DFT results

## a-La2O3, reaction La-O + H2O → La-OH + H-O of one molecule with one La-O bond, site: one bond selected for low TS energy, length: 2.45 Å, attacked La neighbours: 6 O, leaving O neighbours: 4 La, angles to the bond at O: 91°, 102°, 152°
r2SCAN+rVV10 results
remark: a learned potential made the glass; other bonds change too; the attacked bond doesn't fully break
zero-point energy correction to the transition-state energy relative to the free gas and the empty glass: -0.01 eV
zero-point vibrational energy correction to the reaction energy (isolated molecule and bare glass as reactants): 0.09 eV

## a-Y2Si2O7, reaction Si-O + NH3 → Si-NH2 + H-O of one molecule with one Si-O bond, single site picked for low TS energy, d(Si–O) = 1.61 Å, attacked Si coordination 4 O, leaving O coordination 1 Si + 2 Y, angles to the bond at that O = 88°, 141°
r2SCAN+rVV10 results
remark: a learned potential made the glass; other bonds change too; the highest of 2 saddles; the attacked bond doesn't fully break
zero-point energy correction to the transition-state energy relative to the free gas and the empty glass: 0.05 eV

## a-C:H with a hydrogen content of 36 at.% (simulation cell C96H54), reaction C=C + HBr → C(Br)-CH of one molecule with one C=C bond, at one 1.34 Å bond picked as typical, with the attacked C bonded to 1 H and 2 C, and the double bond's other C to 3 C at angles of 114° and 123° to the bond
r2SCAN+rVV10 results
remark: the glass is a bond-switching model; the highest of 2 saddles
zero-point energy correction to the transition-state energy relative to the free gas and the empty glass: 0.17 eV

## amorphous GeO2, reaction Ge-O + HCl → Ge-Cl + H-O of one molecule with one Ge-O bond, at one 1.74 Å bond picked as typical, with the attacked Ge bonded to 4 O, and the leaving O to 2 Ge at an angle of 127° to the bond
r2SCAN+rVV10 results
remark: a learned potential made the glass; other bonds change too; rough, as the saddle's unstable mode wasn't resolved; the attacked bond doesn't fully break; a higher saddle may lie on the way
zero-point energy correction to the transition-state energy relative to the free gas and the empty glass: 0.14 eV

## θ-TaN(0001) with Ta termination, bare, etch step CHF3(g) → CF (on 3 Ta) + F (on 1 Ta) + F (on 3 Ta) + H (on 1 Ta), where that H hasn't left its own atom, but only leans on the surface (CHF3 breaking its C-F bond), lateral cell area of 0.89 nm²
r2SCAN+rVV10 results
remark: a structure isn't fully relaxed; its electronic state is in doubt; the surface is metastable, as it has a lower form
zero-point vibrational energy correction to the TS energy, with separated reactants as the zero of energy: -0.07 eV

## amorphous Si30B8O72 (borosilicate glass, 4 B : 15 Si), reaction B-O + HCl → B-Cl + H-O of one molecule with one B-O bond, single representative site, bond length 1.36 Å, bond angle 143° at the leaving O, nearest neighbors 3 O for the attacked B and 1 B and 1 Si for the leaving O
r2SCAN+rVV10 results
remark: the glass is a bond-switching model; the highest of 2 saddles
zero-point energy correction to the transition-state energy relative to the free gas and the empty glass: 0.02 eV

## a-InGaZnO4, reaction Ga-O + CH3OH → Ga-OCH3 + H-O of one molecule with one Ga-O bond, single site picked for low TS energy, d(Ga–O) = 1.91 Å, attacked Ga coordination 5 O, leaving O coordination 2 Ga + 1 In, angles to the bond at that O = 104°, 105°
r2SCAN+rVV10 results
remark: a learned potential made the glass; other bonds change too; rough, as the saddle's unstable mode wasn't resolved
zero-point energy correction to the transition-state energy relative to the free gas and the empty glass: 0.04 eV